Simulation summary

We ran r2SCAN on CdTe, doped with 10^17.3 cm⁻³ As and 10^16.8 cm⁻³ Cl, grown at 400 °C with anion share 0.2 and found that its log10 of the free hole concentration p in cm⁻³ is 17.07, its thermal ionisation energy of the acceptor is 0.0518 eV, its log10 of the solid solubility limit in atoms/cm³ is 18.78 and its thermodynamic supersaturation is -0.184 eV.